Simulation summary

HSE06, as a correction to r²SCAN gives the Al2UO6(11-22) surface [P-31m] an ionisation energy by HSE06 of 8.41 eV and an electron affinity by HSE06 of 5.19 eV. r2SCAN meta-GGA gives the Zn8(NH2)3(OH)2F11(201) surface [P1] a surface energy of 0.33 J/m2.